Computed values

| Compound | Space group | Functional | Remark | E$_{form}$ [eV atom⁻¹] | measured |
|---|---|---|---|---|---|
| tetragonal FeRh$_4$ | I4/m | HSE06 | not the ground state | -0.2 | - |
| tetragonal Sb$_2$Te$_3$ | I4$_1$md | PET-OMat-S (machine-learned potential) | - | 0.1 | Sb2Te3 (rhombohedral, R-3m): formation enthalpy = -56.5 kJ/mol (298 K) |
| GaAlB2As2P2 | Pm | PBEsol | - | -0.1 | - |
| monoclinic BiLi$_3$SSe$_3$ | Cm | r²SCAN | - | -0.8 | - |
| hexagonal B$_8$ScV$_3$ | P6/mmm | HSE06 | doubtful: it includes the strain energy of another functional's geometry | -0.9 | - |
| cubic FeIrTiZn | F-43m | LDA | - | -0.5 | - |
| trigonal Mo$_3$SSe$_2$Te$_3$ | P3m1 | HSE06 | doubtful: it includes the strain energy of another functional's geometry | -0.3 | - |
| Sc6Zn2HgAl3 | Cmmm | r²SCAN+SOC | - | -0.5 | - |
| monoclinic BiIn$_2$S$_2$Sb | Cm | SevenNet-0+D3(BJ) (machine-learned potential) | - | -0.4 | - |
| tetragonal AlNaTe$_2$ | P-4m2 | PBEsol | - | -0.6 | - |
| triclinic Ga$_2$MgSe$_2$Te$_2$ | P1 | r²SCAN | - | -0.8 | - |
| trigonal Ga$_2$HfN$_2$V$_3$ | P3m1 | r²SCAN | - | -0.9 | - |
| monoclinic Au$_2$Br$_3$Cl | Pm | rev-vdW-DF2 | - | -0.3 | - |
| tetragonal AuOsRuSc$_3$ | I4/mmm | PBEsol | - | -0.6 | - |
| monoclinic CGe$_2$PbSi$_3$Sn | Pm | HSE06 | - | 0.4 | - |
| CaMgRh2C2 | Fmmm | r²SCAN | - | 0.0 | - |
| monoclinic Al$_2$Ca$_3$GaNbO$_{14}$Si$_2$ | C2 | r²SCAN | - | -3.1 | - |
| orthorhombic Ga$_3$Ir$_3$Li$_2$MgNi$_3$ | Imm2 | PBEsol | - | -0.4 | - |
| rhombohedral AlAsIn$_3$Sb$_3$ | R3m | LDA | - | -0.1 | - |
| tetragonal Br$_2$Cs$_2$I$_4$MnSr | I4/mmm | LDA | doubtful: it includes the strain energy of another functional's geometry | -1.5 | - |
| hexagonal B$_6$NbV$_2$ | P6/mmm | MS2 | doubtful: it includes the strain energy of another functional's geometry | -0.7 | - |
| CsKPbF6 | P3m1 | vdW-DF-C09 | - | -2.7 | - |
| orthorhombic Cs$_2$HgI | Cmcm | PBEsol | - | -0.9 | - |
| Pb3CdSSe3 | Imm2 | r²SCAN+rVV10 | - | -0.6 | - |
| Ti6SnTe2 | P-62m | WC | doubtful: it includes the strain energy of another functional's geometry | -0.4 | - |
| Bi3O4I | P4/mmm | HSE06 | doubtful: it includes the strain energy of another functional's geometry | -1.1 | - |
| tetragonal As$_2$CaCd$_2$ | I4/mmm | MACE-MPA-0 (machine-learned potential) | - | -0.4 | - |
| AgAlTe2 | Pmn21 | PET-OMat-S (machine-learned potential) | - | -0.3 | - |
| TaNbRu6 | P4/mmm | AM05 | - | -0.1 | - |
| CaAgIn2 | Cmcm | HSE06 | - | -0.4 | - |
| AlSe | R-3m | PET-OMAD-S (machine-learned potential) | doubtful: it includes the strain energy of another functional's geometry | -0.7 | - |
| orthorhombic HfSi$_2$Zr | Amm2 | PBEsol | - | -1.0 | - |